{"formula": "Si substituting for Cu at the Σ5 (310)[001] symmetric tilt grain boundary in θ-CuAl2", "case": "one solute atom per 0.91 nm²", "xc": "r²SCAN", "remark": "not checked against measurements", "impurity segregation energy at the most favourable site with respect to a substitutional lattice site in bulk CuAl2 (negative = exothermic) [eV]": -0.03}